{"compound": "rhombohedral Li3GaO3", "space_group": "R32", "method": "PBEsol", "volume [Å3/atom]": 13.5}
{"compound": "hexagonal Hg2Ga", "space_group": "P-62m", "method": "PBE", "D_calc [g/cm³]": 10.59, "average distance from each atom to its closest neighbor [Å]": 3.033, "lattice parameter a [Å]": 8.313, "unit-cell edge length c [Å]": 3.702, "average distance from the Hg site to its first coordination shell [Å]": 3.343}
{"compound": "trigonal ordered Cd0.75Hg0.25S", "space_group": "P3m1", "method": "TPSS", "computed energy gap [eV]": 0.72}
{"compound": "orthorhombic YSc2In2N5", "space_group": "Imm2", "system": "(001)-plane biaxial strain: -1%", "method": "PBEsol", "CBM effective mass [m₀]": 0.27}
{"compound": "orthorhombic La2YScO6", "space_group": "Amm2", "system": "pressure: 15 GPa", "method": "PBEsol", "computed energy gap [eV]": 3.39}
{"compound": "rhombohedral In2CdMnCl6", "space_group": "R3", "method": "PBE", "CBM effective mass [m₀]": 1.44}
{"compound": "cubic Na2YAgBr6", "space_group": "Fm-3m", "method": "PBEsol", "ΔH_f [eV/atom]": -1.43}
{"compound": "MoTe2", "system": "sheet, +1.6% uniaxial strain in its plane, at right angles to a shortest lattice vector", "method": "CHGNet 0.3.0+D3(BJ) (machine-learned potential)", "lowest optical phonon frequency at Γ (imaginary shown as negative) [cm⁻¹]": 93.83}
{"compound": "monoclinic Al3As2Sb", "space_group": "Cm", "method": "r²SCAN+D4", "remark": "doubtful: it includes the strain energy of another functional's geometry", "ΔH_f [eV/atom]": -0.45}
{"compound": "orthorhombic Sn2GeSiS8", "space_group": "Cmm2", "method": "PBEsol", "density of states N(E) averaged over approximately E_F ± 0.4 eV [states/eV per atom]": 0.204}
{"compound": "trigonal Zn2NiO3", "space_group": "P-3m1", "system": "ε_biax = -3% in the (0001) plane, all other strains zero", "method": "PBE", "largest local magnetic moment (spin contribution) [μB]": 1.523, "energy difference ΔE with respect to the unstrained lattice [meV atom⁻¹]": 23.71, "mean in-plane stress (negative in compression) [GPa]": -13.71}
{"compound": "trigonal Hf2TiSe4Te2", "space_group": "P3m1", "system": "at the lattice parameters of Hf2ZrSe4Te2", "method": "r²SCAN+rVV10", "density of states N(E) averaged over approximately E_F ± 0.2 eV [states/eV per atom]": 0.274}